Computed values

GaNi2Ti in P4/mmm, under biaxial strain of +1.6% in the (001) plane
functional: MS1
N(E) within ~0.2 eV of EF: 0.750 states/eV per atom
Fermi-surface average of vF: 2.748 10⁵ m/s
strain energy per atom: 3.868 meV atom⁻¹
mean biaxial stress (tension positive): 3.210 GPa

Hg2SnMg2S5 in R3m
functional: BEEF-vdW
N(E) within ~0.2 eV of EF: 0.155 states/eV per atom

Al2ZnW in I-4m2
functional: DFT (r2SCAN)
N(E) within ~0.2 eV of EF: 0.117 states/eV per atom
structural energy difference relative to the I4/mmm form: 32.56 meV atom⁻¹

Au2GaPb2 in Cmc21, -2.25% uniaxial strain along [100]
functional: HISS
N(E) within ~0.2 eV of EF: 0.236 states/eV per atom

MoZrN2 in P4/mmm
functional: DFT-PBEsol
N(E) within ~0.2 eV of EF: 0.636 states/eV per atom

BaZnIn in P-6m2
functional: DFT-PBEsol
N(E) within ~0.2 eV of EF: 0.651 states/eV per atom
Fermi-surface average of vF: 4.074 10⁵ m/s
structural energy difference relative to the C2/m form: 32.89 meV atom⁻¹

NiPt2PdGe2 in P3m1
functional: DFT (r2SCAN)
N(E) within ~0.2 eV of EF: 0.361 states/eV per atom

WC-type niobium nitride, [0001]–[11-20] shear strain: +3%
functional: DFT (r2SCAN)
N(E) within ~0.2 eV of EF: 0.092 states/eV per atom
strain energy per atom: 6.948 meV atom⁻¹
stress in shear: 6.790 GPa

Nb2Zr2Ge3 in C2/m, (001) in-plane biaxial strain of +2.25%, no out-of-plane cell relaxation
functional: BEEF-vdW
N(E) within ~0.2 eV of EF: 0.463 states/eV per atom

discandium carbide in P-3m1, under biaxial strain of -0.75% in the (0001) plane
functional: DFT (r2SCAN)
N(E) within ~0.2 eV of EF: 0.753 states/eV per atom
Fermi-surface average of vF: 2.227 10⁵ m/s
strain energy per atom: 1.579 meV atom⁻¹
mean biaxial stress (tension positive): -1.951 GPa

Ni3CoZr2Ge3 in Amm2, under biaxial strain of +2% in the (001) plane
functional: r²SCAN+SOC
N(E) within ~0.2 eV of EF: 0.682 states/eV per atom
strain energy per atom: 11.40 meV atom⁻¹
mean biaxial stress (tension positive): 6.293 GPa

Cd4CuPd5 in P4/mmm, under uniaxial strain of +4.5% in the [110] direction
functional: DFT-PBEsol
N(E) within ~0.2 eV of EF: 0.316 states/eV per atom
strain energy per atom: 10.62 meV atom⁻¹
uniaxial stress (+ tensile, − compressive): 4.594 GPa

SnAg3 in P63/mmc
functional: HSE12s
N(E) within ~0.2 eV of EF: 0.180 states/eV per atom

V2Lu in P6/mmm, using the UV2 cell parameters
functional: PBEsol+SOC
N(E) within ~0.2 eV of EF: 1.821 states/eV per atom

europium oxybromide in P4/nmm, under uniaxial strain of +1.6% in the [001] direction
functional: rev-vdW-DF2
N(E) within ~0.2 eV of EF: 1.821 states/eV per atom
spin polarization P close to the Fermi level: 100 %
maximum site-projected spin moment: 6.087 Bohr magnetons
strain energy per atom: -0.065 meV atom⁻¹
uniaxial stress (+ tensile, − compressive): 0.134 GPa

CrTi3HfC5 in R3m, under biaxial strain of -2.25% in the (0001) plane
functional: SCAN+rVV10
N(E) within ~0.2 eV of EF: 0.255 states/eV per atom
strain energy per atom: 19.12 meV atom⁻¹
mean biaxial stress (tension positive): -13.55 GPa

PbBeS2 in R-3m, at 1.5 GPa
functional: optB88-vdW
N(E) within ~0.2 eV of EF: 0.072 states/eV per atom

Co2B3 in P63/mmc
functional: TASK
N(E) within ~0.2 eV of EF: 0.432 states/eV per atom

BiZnV in I4/mmm
functional: rSCAN
remark: doubtful: the average over energy may be far from the value at the Fermi level itself, and can even change the other way
N(E) within ~0.2 eV of EF: 0.653 states/eV per atom

SnTi2Se6 in P-31m, at a pressure of 1 GPa
functional: DFT (LDA)
N(E) within ~0.2 eV of EF: 0.383 states/eV per atom

MnCoY2CSi2 in Cm, under uniaxial strain of -1% in the [001] direction
functional: AM05
N(E) within ~0.2 eV of EF: 0.446 states/eV per atom

Ge3S2Te4 in P3m1
functional: rev-vdW-DF2
N(E) within ~0.2 eV of EF: 0.723 states/eV per atom

Al in Im-3m, at 5 GPa
functional: hybrid DFT (HSE06)
N(E) within ~0.2 eV of EF: 0.341 states/eV per atom
Fermi-surface average of vF: 18.47 10⁵ m/s

PdTa3 in Cmmm, at a pressure of 8 GPa
functional: DFT (r2SCAN)
N(E) within ~0.2 eV of EF: 0.894 states/eV per atom
Fermi-surface average of vF: 4.256 10⁵ m/s
G_VRH: 67.95 GPa
E_Hill: 186.3 GPa
Poisson's ratio (Hill): 0.371
aggregate compressional wave velocity VP: 4.498 km/s

SnNi6Cr in P4/mmm, under uniaxial strain of -1% in the [001] direction
functional: DFT (r2SCAN)
N(E) within ~0.2 eV of EF: 0.987 states/eV per atom
spin polarization P close to the Fermi level: 48.68 %
maximum site-projected spin moment: 2.589 Bohr magnetons
strain energy per atom: 0.433 meV atom⁻¹
uniaxial stress (+ tensile, − compressive): -1.326 GPa

RuLa3Si in Pm-3m
functional: vdW-DF-cx
N(E) within ~0.2 eV of EF: 0.561 states/eV per atom

Fe3NiN4 in P-43m
functional: DFT (r2SCAN)
N(E) within ~0.2 eV of EF: 0.590 states/eV per atom

PdSr3Na in I4mm
functional: DFT (r2SCAN)
N(E) within ~0.2 eV of EF: 0.784 states/eV per atom
G_VRH: 8.41 GPa
E_Hill: 21.17 GPa
elastic stiffness c11: 35.78 GPa
elastic stiffness c12: 10.63 GPa
elastic stiffness c13: 7.33 GPa

Co4ZnIn3 in P4/mmm
functional: BEEF-vdW
N(E) within ~0.2 eV of EF: 0.703 states/eV per atom

Ge2HgS2Te in P-3m1, at a pressure of 3 GPa
functional: optB86b-vdW
N(E) within ~0.2 eV of EF: 0.199 states/eV per atom

NiMn4Ta5 in P4/mmm, (001) in-plane biaxial strain of +3%, no out-of-plane cell relaxation
functional: vdW-DF-C09
N(E) within ~0.2 eV of EF: 0.653 states/eV per atom

Pt3WTi2 in P3m1, at a pressure of 9 GPa
functional: DFT (r2SCAN)
remark: doubtful: the average over energy may be far from the value at the Fermi level itself, and can even change the other way
N(E) within ~0.2 eV of EF: 0.702 states/eV per atom